| Formula | System | Theory | Remark | Ga 2p core-level binding energy shift relative to the Ga average in the defect-free film [eV] |
|---|---|---|---|---|
| a-InGaZnO4 (cooling rate 3 K/ps) | Ga atom (neighbours O at 1.82, 1.83 and 1.89 Å; H at 1.63 Å; nearest metal Ga at 3.11 Å; 1.63 Å from the defect) at an O vacancy holding one H (charge +1; as H on metal; the missing O was bonded to 1 Ga and 3 Zn; nearest metals Ga at 1.8 Å, Zn at 1.9 Å, Zn at 2.9 Å, Zn at 3.1 Å and Ga at 3.3 Å) | LAK ΔSCF on r2SCAN geometries | not checked against measurements; a learned potential made the glass; includes a lasting rearrangement of the glass; without the cell's charged background, about 0.2 eV higher per unit of positive charge | -0.09 |